LDA predicts that the neutral La<sub>Ag</sub> defect in Ag1 La5 Sn2 (space group I4/mmm) (32-atom simulation cell, with respect to the elemental phases) (remark: doubtful: it includes the strain energy of another functional's geometry) has a defect formation energy of -0.8 eV. rVV10 predicts that Se4 Sn1 Zr1 (space group P-1) (remark: doubtful: it relaxed to a cell whose proportions differ from the given one's by over 8%) has a volume of 27 A^3/atom.